Simulation summary

Calculations on the reaction CH3* + H* → CH4(g) (recombinative desorption) at two neighbouring rebonded atoms at a step's foot (Si-CH3 and Si-H) on otherwise H-terminated Si(001)-(2×1) with rebonded SB steps (surface supercell of 4.73 nm²) with rev-vdW-DF2//r2SCAN+rVV10 (remark: r2SCAN+rVV10 missed its lab check on barriers; a state with two lone dangling bonds may have a lower, spin-polarized form) yield an activation barrier of 2.86 eV and a reverse barrier (from the adsorbed products) of 0.92 eV.

Calculations on the reaction Zn-O-H* + HfCl4 → Zn-O-HfCl3* + HCl (next cycle's ligand exchange; following O-H* + ZnMe2 → O-ZnMe* + CH4 and then O-ZnMe* + H2O → O-Zn(OH)* + CH4; the grafted Zn is bonded to one O and one OH of the surface) on α-cristobalite SiO2(101) surface with a single-silanol density of 4.9 nm⁻² (surface supercell of 1.63 nm²) with ωB97M-V//r2SCAN+rVV10 (remark: r2SCAN+rVV10 missed its lab check on barriers) yield an activation barrier (from the adsorbed state) of 1.52 eV, a transition-state energy (relative to the separated reactants) of -0.52 eV, a reverse barrier (from the adsorbed products) of 0.15 eV and an overall barrier (largest rise from any state to a later one, desorption included) of 1.62 eV.